NbB2 [P6/mmm], W migration by the interstitial mechanism
functional: r2SCAN
local magnetic moment on W in the most stable configuration: 0 Bohr magnetons
relaxation volume in the lowest-energy state: 27.9 Å^3
d_min(W-B) in the lowest-energy configuration: 2.03 Å